Simulation summary

Formula, Case, Method, Remark, Result
the gas-phase reaction B(OtBu)3 + H2S → B(OtBu)2(SH) + tBuOH, -, PBE0-D3(BJ), not checked against measurements; the barrier from the reactants' complex may be much higher, "one-step barrier height in enthalpy at 298 K with respect to the free reactants 104.6 kJ mol⁻¹; single-step activation entropy from isolated reactants at T = 298 K, p = 1 bar -156 J/(mol K)"
the gas-phase silylation Nb(CH3)3Cl2 + SiH4 → Nb(SiH3)(CH3)2Cl2 + CH4, -, r²SCAN-D4//ωB97X-D3(BJ), not checked against measurements, H(TS) − H(separated reactants) at 298 K on the singlet (S = 0) surface 99.3 kJ mol⁻¹
gas-phase reaction Ge(Me-amd)2 + H2O → Ge(OH)(Me-amd) + HMe-amd, "Me-amd: N,N'-dimethylacetamidinato", ωB97M-V//PBE0-D3(BJ), not checked against measurements; the barrier from the reactants' complex may be much higher, "one-step barrier height in enthalpy at 298 K with respect to the free reactants 38.9 kJ mol⁻¹; ΔG‡ (298 K, 1 bar), one step, relative to separated reactants 91 kJ mol⁻¹; ΔG‡ (500 K, 1 bar), one step, relative to separated reactants 124 kJ mol⁻¹; ΔG‡ (700 K, 1 bar), one step, relative to separated reactants 155 kJ mol⁻¹"
gas-phase reaction BEt3 + HF → BEt2F + C2H6, -, r²SCAN-D4//PBE0-D3(BJ), not checked against measurements; the barrier from the reactants' complex may be much higher, one-step barrier height in enthalpy at 298 K with respect to the free reactants 56.8 kJ mol⁻¹